Simulation summary

Formula	System	Theory	Remark	Result
single interstitial Cs atom in a-La2O3	charge state +1, averaged over cells	r2SCAN	a learned potential made the glass; a saddle is unconfirmed	Bader charge of Cs at the migration saddle point 0.77 e; net spin moment at the migration saddle point 0.0 Bohr magnetons; d_min(Cs–X), X = any atom, migration saddle point 2.57 Å; elastic strain energy of the glass network at the migration transition state 2.66 eV
one Cs atom on free-standing monolayer h-BN with a Stone-Wales defect	where it lands from above	r2SCAN+rVV10	the atom heals the defect	electrons lost by Cs according to Bader charge analysis 0.19 e; site-projected moment of Cs (Hirshfeld scheme) 0.73 Bohr magnetons; total spin magnetic moment 1 Bohr magnetons; shortest Cs–N distance d_min 3.69 Å; shortest Cs–B distance d_min 3.71 Å